First-principles data

amorphous SiO₂ with an OH coverage of 4.1 nm⁻², etch step (*O)2SiF(OH) + HCl(g) → (*O)SiClF(OH) + *OH (HCl breaking the Si-O back bond), starting geometry around one Si atom: Si-F bond of 1.59 Å, Si-O bonds of 1.59, 1.61 and 1.63 Å, in a cell of 1.45 nm² by ωB97M-V//r²SCAN+rVV10 (remark: r2SCAN+rVV10 missed its lab check on barriers; one patch of a glass that a learned potential made; one site of one small amorphous model; the reference surface relaxed to a lower form; the surface is metastable, as it has a lower form) → activation barrier (from the adsorbed state) 1.31 eV, transition-state energy (relative to the separated reactants) 0.89 eV, reverse barrier 0.59 eV
InGaZnO₄ in the amorphous phase, O atom (neighbours Ga at 1.89 Å (which has 4 O), Zn at 1.96 Å (4 O), Zn at 1.99 Å (4 O), Zn at 2.00 Å (4 O)), undefected host, quenched structure no. 6, broadening width 1 eV, energies corrected to reproduce the experimental peak in ZnO by r²SCAN with a full core hole (remark: such values missed their lab check; a learned potential made the glass) → onset of the O K-edge absorption (where the cross-section reaches 0.25 Mb) 533.12 eV, centroid of the O K-edge absorption (over 528 to 548 eV) 538.73 eV, peak energy of the O K-edge absorption (1st of 2 peaks) 535.3 eV, peak energy of the O K-edge absorption (2nd of 2 peaks) 543.8 eV